| Crystal | Symmetry | Functional | Volume [Å³/atom] |
|---|---|---|---|
| Ba2Pd2SiGe5 | Amm2 | SevenNet-0 (machine-learned potential) | 22.0 |